Calculated properties

Compound; System; Theory; Remark; Result
(101)-oriented alpha-cristobalite SiO2 with 4.9 Q3 Si-OH surface sites per nm²; "band of the bend of OH bonded to Si (mixed with the motion of the slab's own bonds; Si-O stretch of OH bonded to Si; 2 modes per cell) at the reacting site before the step O-H* + Ru(EtCp)(dmpd) → O-Ru(EtCp)* + Hdmpd (dmpd = 2,4-dimethylpentadienyl), in-plane cell area of 1.6 nm²"; r2SCAN+rVV10; such values missed their lab check in r2SCAN+rVV10; "minimum harmonic wavenumber among the band's modes 957 1/cm; harmonic frequency ω of the band's highest-frequency mode 983 1/cm"
a-InZnO (In:Zn = 2:1); "O atom (bonded to 3 In and 1 Zn; 3.05 Å from the defect) at an O vacancy (charge 0; the missing O was bonded to 3 In; nearest metals In at 1.6 Å, In at 2.0 Å, In at 2.3 Å, In at 3.6 Å and In at 3.6 Å)"; LAK on r2SCAN geometries; "such values missed their lab check; a learned potential made the glass; it may ionize in a larger cell"; ¹⁷O quadrupolar coupling constant C_Q -2.71 MHz
amorphous In-Ga-Zn oxide (In:Ga:Zn = 2:1:2); "Ga atom (bonded to 4 O; 3.93 Å from the defect) at an O vacancy holding one H (charge -1; as H on metal; the missing O was bonded to 2 In and 2 Zn; nearest metals Zn at 2.0 Å, In at 2.1 Å, In at 2.3 Å, Zn at 2.4 Å and Ga at 2.7 Å)"; LAK on r2SCAN geometries; "such values missed their lab check; a learned potential made the glass; it may ionize in a larger cell; metals trap two of the electrons, and in HSE06 such forms are almost never as stable as charge +1; the sign means little, as η is near 1"; C_Q(⁷¹Ga) 9.4 MHz
gaseous SnMe3(NSi2H6); NSi2H6: disilylamido; PBE0-D3(BJ); -; "Sn-C bond distance, center to ligand 2.138 angstrom; Sn-N bond distance, center to ligand 2.070 angstrom; IAO partial charge of the central Sn atom 1.29 e; q_Bader(Sn), central atom 1.75 e"
product adduct in the gas-phase ligand-exchange reaction of Rh(CH2CHCH2)3 with SiH(CH3)3 to give RhH(CH2CHCH2)2 and Si(CH2CHCH2)(CH3)3; spin multiplicity 1; ωB97X-D3(BJ); -; "d(Rh–C) for the bond broken by the reaction 2.22 angstrom; bond order (Mayer) of the Rh–C bond broken on going from reactants to products 1.02; d(Si–H) for the bond broken by the reaction 2.86 angstrom; bond order (Mayer) of the Si–H bond broken on going from reactants to products 0.02; r(Rh–H) for the bond made in the reaction 1.56 angstrom; Rh-H Mayer bond order (bond formed by the reaction) 0.74"
a-Al2O3 with an OH site density of 7.2 sites/nm²; "reaction O-H* + Mo(PhEt)2 → O-Mo(PhEt)(PhEt·H)* (Mo(PhEt)2 = bis(ethylbenzene)molybdenum) at a full inhibitor layer of acetic acid (bound by AcOH + OH* → C2H3O2* + H2O; 5.4 per nm²), in-plane cell area 1.11 nm², pressure of the gas 10 Pa"; transition-state theory on r2SCAN+rVV10; "not checked against measurements; a spectator ligand has slipped on or left its metal; an unconfirmed saddle; one patch of a glass that a learned potential made; the product can fall back, so it assumes a further step that takes 1 s; the reference layer relaxed to a lower form; the slab has a lower form; with estimated vibrations"; "log₁₀ of the net reaction rate per surface site (s⁻¹) at 150 °C, side reactions ignored -50.1; log₁₀ of the net reaction rate per surface site (s⁻¹) at 250 °C, side reactions ignored -41.4; log₁₀ of the net reaction rate per surface site (s⁻¹) at 350 °C, side reactions ignored -37.1"
aqueous [Cr(HPO4)(H2O)5]⁺; "octahedral, quartet, ligand bound by 1 phosphoryl O, protonated at phosphoryl O; ligand, in any protonation state: phosphate"; ωB97M-V/SMD//B3LYP-D4 with no outer waters; -; "IAO charge on Cr 1.57 e; HPO4 ligand charge (IAO) -1.38 e; mean IAO fragment charge per aquo ligand 0.16 e; maximum hydrogen IAO charge 0.450 e; spin population on Cr 2.92"
amorphous InGaZnO4 (a-InGaZnO4); "O atom (bonded to 1 Ga and 2 Zn; to 2 Ga and 2 Zn without the defect; 1.68 Å from the defect) at interstitial H (charge -1; as a hydroxyl; nearest metals Ga at 2.2 Å, Zn at 2.3 Å, Ga at 2.7 Å, Ga at 2.7 Å and In at 3.0 Å)"; HSE06 on r2SCAN geometries; "such values missed their lab check; a learned potential made the glass; metals trap two of the electrons, and in HSE06 such forms are almost never as stable as charge +1"; ¹⁷O quadrupolar coupling constant C_Q 4.28 MHz
reaction Al(C2H5)(acac)* → Al(acac)* + C2H5* on Al-terminated RuAl(100); acac: acetylacetonate; RPBE//rev-vdW-DF2; -; activation barrier relative to the adsorbed reactant 1.75 eV
Al(CH3)F* dissociation into AlF* and CH3* on Mo(111); -; RPBE//rev-vdW-DF2; this method puts whole depositions too far uphill; reaction energy with each species adsorbed separately 0.09 eV
a-GaZnO (Ga:Zn = 5:1); "Ga atom (neighbours O at 1.86, 1.89, 1.93, 1.98 and 2.14 Å; nearest metal Ga at 2.73 Å; 2.39 Å from the defect) at an O vacancy holding two H (charge +1; as two H on metals; the missing O was bonded to 2 Ga and 2 Zn; nearest metals Ga at 2.0 Å, Zn at 2.0 Å, Zn at 2.3 Å, Ga at 2.4 Å and Ga at 3.3 Å)"; LAK on r2SCAN geometries; "a learned potential made the glass; this form is never the stable one in HSE06"; "s contribution to the local spin moment in the PAW sphere -0.004 electrons; p-projected spin density integrated over the atomic PAW sphere -0.005 electrons; local d spin magnetization in the PAW sphere 0.000 electrons"
amorphous In-Ga oxide (In:Ga = 1:2); "In atom (bonded to 5 O; 3.85 Å from the defect) at an O vacancy (charge +2; the missing O was bonded to 4 Ga; nearest metals Ga at 2.1 Å, Ga at 2.1 Å, Ga at 2.1 Å, Ga at 2.2 Å and Ga at 3.3 Å)"; HSE06 on r2SCAN geometries; "such values missed their lab check, which had only other elements; a learned potential made the glass"; ¹¹⁵In nuclear quadrupole coupling constant (C_Q) -223 MHz
one H2S molecule on free-standing monolayer h-BN with a triangular nine-atom hole (six B and three N) whose 9 rim atoms each carry one H; -; rev-vdW-DF2 on r2SCAN+rVV10 geometries; "r2SCAN+rVV10 missed its lab check on the few such cases measured; partly strain, at r2SCAN+rVV10's lattice constant"; "energy of the penetration transition state with respect to the free gas 0.025 eV; activation energy for permeation from the physisorbed state 0.35 eV"
reaction of NbF5 with N2H4 to form Nb(NH2NH)F4 and HF in the gas phase; -; transition-state theory with Eckart tunneling on ωB97M-V//ωB97X-D3(BJ); "this method missed its lab check on rates; the pair may be trapped as a complex"; "log10 of the high-pressure-limit rate constant (cm³ molecule⁻¹ s⁻¹) at 100 °C -17.3; log10 of the high-pressure-limit rate constant (cm³ molecule⁻¹ s⁻¹) at 200 °C -16.8; log10 of the high-pressure-limit rate constant (cm³ molecule⁻¹ s⁻¹) at 300 °C -16.4; log10 of the high-pressure-limit rate constant (cm³ molecule⁻¹ s⁻¹) at 400 °C -16.1"
a-In–Ga–Zn–O with cation ratio In:Ga:Zn = 10:1:1; "O atom (neighbours In at 2.15 Å (which has 6 O), In at 2.22 Å (6 O), In at 2.26 Å (6 O), In at 2.34 Å (5 O); 3.87 Å from the defect) at an O vacancy (charge +2; the missing O was bonded to 3 In and 1 Zn; nearest metals In at 2.5 Å, In at 2.5 Å, In at 2.6 Å, Zn at 2.7 Å and In at 3.3 Å), broadened by 1 eV, energy scale aligned to the experimental peak of ZnO"; r2SCAN with half a core hole; "such values missed their lab check; a learned potential made the glass"; "rising-edge energy at 0.25 Mb in the O K-edge absorption spectrum 531.41 eV; normalized first moment of the O K-edge XAS spectrum over 528–548 eV 537.93 eV; O K-edge NEXAFS peak position (1st of 3) 533.5 eV; energy of the 2nd of 3 maxima in the oxygen K-edge X-ray absorption spectrum 538.1 eV; energy of the 3rd of 3 peaks in the O K-edge XAS spectrum 545.9 eV"
amorphous In-Ga-Zn oxide (In:Ga:Zn = 3:1:1); "O atom (bonded to 3 In and 1 Ga; 3.72 Å from the defect) at interstitial H (charge +1; as a hydroxyl; nearest metals In at 2.4 Å, In at 2.8 Å, Zn at 2.8 Å, In at 2.8 Å and In at 2.9 Å)"; HSE06 on r2SCAN geometries; "such values missed their lab check; a learned potential made the glass"; ¹⁷O quadrupolar coupling constant C_Q -1.20 MHz